When MgZnO₂ (Pmc2₁) with Nb replacing 3.12% of the Zn atoms, a dopant density of 6.6×10²⁰ cm⁻³ (periodically doped ordered alloy, neutral impurities, r2SCAN cell parameters from before doping, excluding SOC) is calculated with r²SCAN (remark: the same calculation in HSE06 missed its lab check), the a-axis optical effective mass of the pure host with the Fermi level rigidly shifted to give the same electron density is 0.429 m₀, the optical effective mass along b of the undoped host in the rigid-band approximation at the same electron concentration is 0.448 m₀ and the m*_opt ∥ c (undoped host, rigid bands, same n) is 0.439 m₀.